{"compound": "first intermediate in the aqueous cleavage of the Si-N bond of Si(NH2)3-N(SiH3)2 (a cluster model of silicon nitride) by HF with acetic acid", "system": "3 further explicit waters, etchant at 1 mol/L, its parts already together, associative path; at this point: adduct", "method": "B3LYP-D4/C-PCM", "Si-N distance (bond to the leaving group) [Å]": 1.761, "Si-F distance (new bond) [Å]": 1.728, "angle between the new bond and the bond to the leaving group [degrees]": 92}